Calculated properties

1. splitting of CCC* into C2* and C* on Al-terminated θ-CuAl2(001): r²SCAN+rVV10//rev-vdW-DF2 (remark: the same calculation in rev-vdW-DF2 missed its lab check; the surface itself rearranges; a much lower path may exist) Ea from the adsorbed reactant 1.43 eV
2. α-Al2O3 (R-3c), As substituting for O, charge +5, As relaxed off the site, like an interstitial beside a vacancy, no free-carrier scattering, 1e20 defects/cm³, averaged over directions: r²SCAN + T-matrix and Boltzmann transport (remark: this method missed its lab check on dopants that give free carriers; the defect's scattering is probably a little low) lattice contribution to the thermal conductivity at 200 K 30.4 W/m·K, lattice contribution to the thermal conductivity at 400 K 17.3 W/m·K, lattice contribution to the thermal conductivity at 600 K 12.8 W/m·K
3. bond scission of adsorbed CHCHCHO that gives CHCHCO* and H* on copper (111): harmonic transition-state theory on r²SCAN+rVV10//rev-vdW-DF2 (remark: the same calculation in rev-vdW-DF2 missed its lab check on barriers) log10 of the forward rate constant in s⁻¹ at 200 °C 5.8, log10 of the forward rate constant in s⁻¹ at 300 °C 7.1, log10 of the forward rate constant in s⁻¹ at 400 °C 8.0, log10 of the reverse rate constant in s⁻¹ at 300 °C, per site at unit coverages 9.4
4. reactant complex of the gas-phase protolysis Ir(MeCp)(cod) + CH3OH → Ir(CH3O)(cod) + MeCpH, singlet; MeCpH: 1-methylcyclopentadiene, cod: 1,5-cyclooctadiene: PBE0-D3(BJ)//ωB97X-D3(BJ) (remark: not checked against measurements) relative enthalpy ΔH at 298 K (isolated reactants taken as zero) -28.3 kJ mol⁻¹
5. VSi2 (P6222), freestanding NW (wire axis ∥ [2-1-10], D = 0.65 nm), 12 atoms per repeat, as V4Si8: PBEsol on rescaled r²SCAN geometries (remark: partly reconstructed from the ideal cut; functionals differ widely on its moments) highest atom-resolved magnetic moment 0.61 μ_B, minimum local magnetic moment (negative if antiparallel to the largest) -0.48 μ_B, signed sum of atomic magnetic moments in the 12-atom cell 0.13 μ_B
6. NiAl (Pm-3m), freestanding NW (wire axis ∥ [110], D = 1.15 nm), 36 atoms per repeat, as Al18Ni18: PBEsol on rescaled r²SCAN geometries (remark: not checked against measurements) formation energy per atom relative to the parent bulk crystal at 0 K 0.602 eV atom⁻¹, excess energy per unit nominal surface area at 0 K 2.37 J m⁻²
7. Si(100)-(2×1):H,OH (one OH and one H per dimer, every OH on the same side of the row) after substituting Cl for 2.5 OH per nm², removal of one surface atom as SiCl(g), 1.18 nm² cell: rev-vdW-DF2//r²SCAN+rVV10 (remark: not checked against measurements; an upper bound) energy required for removal at the least strongly held site found, any ligands being taken from the surface 5.74 eV
8. free-standing wz-AlN(0001) (bulk space group P6_3mc, thickness of 6 cation layers), 2×2 cell, with 2 × (F⁻ added on the positive face and H⁺ added on the negative face) per 33 Å² cell: PBEsol on r²SCAN+rVV10 geometries (remark: not checked against measurements; sensitive to the arrangement of H) electron potential energy in vacuum outside the positive polar surface minus that outside the negative one 0.75 eV
9. gaseous AlCpCl, name: chloro(cyclopentadienyl)aluminium: B2GP-PLYP-D3(BJ)//ωB97X-D3(BJ) (remark: not checked against measurements) VIE 7.08 eV, ionization energy (adiabatic) 5.85 eV, electron affinity (vertical) 0.84 eV, adiabatic electron affinity (rearranged anion) 1.84 eV, vertical photodetachment energy of the anion in its rearranged form 2.95 eV
10. low-density amorphous InGaZnO4 (5.24 g/cm³), O atom (bonded to 2 In and 1 Zn at 1.94 to 2.19 Å), defect-free, quenched sample 8: LAK on r²SCAN geometries (remark: such values missed their lab check; a learned potential made the glass) nuclear quadrupole coupling constant C_Q of ¹⁷O 4.81 MHz
11. Ru(CH2CHCHCH)/Ru(10-11) adsorption system: optB88-vdW//rev-vdW-DF2 (remark: the same calculation in rev-vdW-DF2 missed its lab check) reaction energy of formation from solid ruthenium, gaseous CH4 and gaseous H2 3.38 eV
12. Ir (Fm-3m), in shear on (001) along [100], other stresses relaxed: r²SCAN (remark: past the first instability in r2SCAN) bond length d of the most stretched Ir–Ir pair at a shear strain of 12.2% 2.932 angstrom, bond length d of the most stretched Ir–Ir pair at a shear strain of 14% 2.972 angstrom, bond length d of the most stretched Ir–Ir pair at a shear strain of 15.8% 3.015 angstrom, bond length d of the most stretched Ir–Ir pair at a shear strain of 17.5% 3.060 angstrom
13. rearranged OH-bearing amorphous Ta2O5 surface at an adsorbed HF coverage of 6.3 nm⁻², removal of one surface atom as TaF5(g), 1.27 nm² cell: rev-vdW-DF2//r²SCAN+rVV10 (remark: not checked against measurements; a rebuilt layer, which a real surface needn't reach; an upper bound; one patch of a glass that a learned potential made) energy required for removal at the least strongly held site found, any ligands being taken from the surface 5.12 eV
14. HfO2 (Pca2₁) doped with Ti at 12.5% of the cation sublattice, (001) film at +2% biaxial strain, one quasi-random Hf28Ti4O64 cell, single domain, axis 1 the long one and 3 along the polarization as counted from fluorite: r²SCAN+rVV10 (remark: not checked against measurements) elastic constant C11 103 GPa, elastic constant C22 346 GPa, elastic constant C33 349 GPa, elastic constant C23 89 GPa, elastic constant C13 11 GPa, elastic constant C12 6 GPa
15. reaction CH3CH* → CH2CH* + H* on δ-Ni2Si(100): non-spin-polarized r²SCAN+rVV10//rev-vdW-DF2 (remark: the same calculation in rev-vdW-DF2 missed its lab check; these minima needn't be the lowest) forward reaction barrier relative to the local minimum directly before the TS 0.241 eV, ETS − E(local minimum just after the TS) 0.466 eV
16. amorphous In-Zn-O with In:Zn = 1:3, Zn atom (bonded to 5 O; 3.73 Å from the defect) at interstitial H (charge -1; as H on metal; nearest metals Zn at 1.7 Å, Zn at 1.7 Å, Zn at 2.6 Å, Zn at 2.6 Å and Zn at 2.7 Å): r²SCAN (remark: such values missed their lab check; a learned potential made the glass; usually not the lowest form at this charge) ⁶⁷Zn quadrupolar coupling constant C_Q 8.9 MHz, electric-field-gradient (EFG) asymmetry η 0.48
17. bare Mo(110) surface, inhibitor layer of N,N-dimethylaniline (bound by PhNMe2 → C8H10N* + ½ H2), 1.54 nm² cell: rev-vdW-DF2//r²SCAN+rVV10 (remark: r2SCAN+rVV10 missed its lab check on layers' densities and losses) saturation coverage θ_sat (filled until no sites remain or further molecules gain over 2.0 eV less than the first) 2.0 molecules per nm²
18. an isolated pair of neutral He and Ga atoms, lowest electronic state found, relative to the separate atoms: scalar-relativistic CCSD(T) (remark: not checked against measurements) V(r = 0.07 Å) 7600.0 eV, V(r = 0.1 Å) 4460.7 eV, V(r = 0.125 Å) 3119.8 eV, V(r = 0.15 Å) 2281.1 eV, V(r = 0.2 Å) 1312.9 eV, V(r = 0.25 Å) 806.4 eV
19. Ti3Al (P63/mmc), randomly distributed substitutional Al on Ti sites, 6.2 per 100 lattice sites, or 8% of the Ti sites, atoms at rest, averaged over directions: LDA + Kubo-Greenwood on PBEsol geometries (remark: not checked against measurements; unreliable and perhaps mostly an artifact, as the method gives even the perfect crystal a sizable resistivity; the host has few or slow carriers, so it may be off severalfold) residual resistivity ρ0 184 μΩ cm, concentration-normalised residual resistivity of the defects 29 μΩ cm per % of sites
20. zinc blende BAs, Mo at an interstitial site: DD-RSH-CAM (remark: a lower state may be missing; this method missed its lab check on levels) full width at half maximum of the emission band at 300 K for electron capture at charge +1 0.18 eV
21. HfO2 on the In-terminated InP(001) surface, Hf atom (bonded to 6 O at 1.99 to 2.17 Å; 5.8 Å into the amorphous HfO2 from the interface) in a stack: HSE06 (remark: one small model of the interface) ground-state IAO charge of Hf 1.50 e
22. BN (F-43m), O at an interstitial site, charge -2, no free-carrier scattering, 1e20 defects/cm³: HSE06 (partly with r²SCAN force constants) + T-matrix and Boltzmann transport (remark: the same calculation in r2SCAN missed its lab check on dopants that give free carriers; the defect's scattering is probably a little low) lattice contribution to the thermal conductivity at 200 K 630 W/m·K, lattice contribution to the thermal conductivity at 400 K 253 W/m·K, lattice contribution to the thermal conductivity at 600 K 204 W/m·K
23. aqueous In(OH)2(H2O)-SbH2 + HBr reaction (In–Sb cleavage, InSb cluster model), 3 further explicit waters, etchant at 1 mol/L, its parts already together, direct path with no adduct: ωB97M-V/SMD//B3LYP-D4 (remark: this method missed its lab check; the change with temperature is unreliable; a lower path may exist; the metal has fewer neighbors than in many solids, so may react far more easily than its film; the metal may hold too few waters; ωB97M-V's barriers on metals are below measured ones) effective activation Gibbs energy at 80 °C (maximum rise above the lowest preceding minimum, reactants and off-path minima included) 145.8 kJ mol⁻¹, log10 of the Eyring rate constant per bond (s⁻¹) at 80 °C and 1 M preassociated etchant -8.7
24. SiH3OC(CH3)(CHC(CH3)(O)) surface species on Si-terminated CoSi2(111): detailed balance with unit sticking on r²SCAN+rVV10//rev-vdW-DF2 (remark: the same calculation in rev-vdW-DF2 missed its lab check on binding energies; a lower, chelated state may have been missed) common logarithm of the desorption rate coefficient k_des in s⁻¹ at 200 °C 4.2, common logarithm of the desorption rate coefficient k_des in s⁻¹ at 300 °C 6.7, common logarithm of the desorption rate coefficient k_des in s⁻¹ at 400 °C 8.5
25. perovskite-phase PbTiO3, (001) film at 0% biaxial strain, space group Amm2, pseudocubic axes a ≤ b, single domain at 0 K and fixed strain: LDA (remark: the same calculation in r2SCAN+rVV10 missed its lab check; a very soft mode makes the permittivity uncertain normal to the film; functionals disagree over twofold along one direction; the cell is polar, so this may be a frozen ferroelectric's response) minimum principal static relative permittivity 44.3, middle eigenvalue of the static dielectric tensor 600, largest eigenvalue of the static dielectric tensor 1350
26. zinc-blende GaP (F-43m), interstitial Mg, charge +2, no free-carrier scattering, 1e20 defects/cm³, 300 K, relaxation-time approximation: HSE06 (partly with r²SCAN force constants) + T-matrix and Boltzmann transport (remark: the same calculation in r2SCAN missed its lab check on dopants that give free carriers; the defect's scattering is probably a little low) cut-off frequency below which phonon modes account for 50% of the lattice heat conduction 1.8 THz, phonon mean free path at 50% cumulative thermal conductivity 760 nm
27. SiCl2I2* → SiCl2I* + I* on the Si-terminated tetragonal WSi2(112) surface: optB88-vdW//rev-vdW-DF2 (remark: the same calculation in rev-vdW-DF2 missed its lab check) apparent activation barrier, referenced to the gas-phase reactant -1.70 eV
28. gas-phase electron-impact dissociative ionization CH3CF2CH3 + e⁻ → F⁺ + CH3CFCH3 + 2e⁻, parent molecule: 2,2-difluoropropane: r²SCAN-D4//ωB97X-D3(BJ) thermodynamic threshold energy at 0 K 22.55 eV
29. amorphous Ga2O3, Ga atom (bonded to 5 O; 3.21 Å from the defect) at interstitial H (charge -1; as a hydroxyl; nearest metals Ga at 2.3 Å, Ga at 2.5 Å, Ga at 2.6 Å, Ga at 2.9 Å and Ga at 3.2 Å): LAK on r²SCAN geometries (remark: such values missed their lab check; a learned potential made the glass; metals trap two of the electrons, and in HSE06 such forms are almost never as stable as charge +1; includes a lasting rearrangement of the glass) ⁷¹Ga quadrupole coupling C_Q (eQV_zz/h) 21.3 MHz
30. a free-standing (110) film of 8 cation layers cut from monoclinic (P21/c) ZrO2, with 4 H2O taken up on each face per 39 Å² cell: r²SCAN+rVV10 (remark: not checked against measurements; some molecules are loosely bound and turn easily; sensitive to the arrangement of H; the k-mesh can miss a band edge) E_vac − E_VBM averaged over both surfaces 6.83 eV, χ (mean of both faces) 2.50 eV, calculated E_gap (counting any surface states) 4.33 eV
31. gas-phase reaction Co(MeCp)(CO)2 + H2 → CoH(CO)2 + MeCpH: transition-state theory on ωB97M(2)//PBE0-D3(BJ) (remark: not checked against measurements; the saddle lies below the separated products; far from the other functionals; a ground state's spin is unsure; the products need a change of spin; oxidative addition wasn't searched) common logarithm of the pseudo-unimolecular rate constant in s⁻¹ at 200 °C with the co-reactant at 100 Pa -33.8, common logarithm of the pseudo-unimolecular rate constant in s⁻¹ at 300 °C with the co-reactant at 100 Pa -25.9, common logarithm of the pseudo-unimolecular rate constant in s⁻¹ at 400 °C with the co-reactant at 100 Pa -20.3
32. amorphous Ga-Zn-O with Ga:Zn = 1:1, O atom (bonded to 3 Ga; 2.84 Å from the defect) at interstitial H (charge -1; as H on metal; nearest metals Ga at 1.6 Å, Zn at 2.4 Å, Ga at 3.0 Å, Ga at 3.2 Å and Zn at 3.3 Å): r²SCAN (remark: not checked against measurements; a learned potential made the glass; usually not the lowest form at this charge; without the cell's charged background, about 0.2 eV higher per unit of positive charge; with the core hole its sign may differ) O 1s XPS binding energy shift (initial-state approximation) referenced to the mean of all O sites in the defect-free film -0.28 eV, initial-state chemical shift of the O 1s XPS binding energy from the same atom's defect-free value -0.16 eV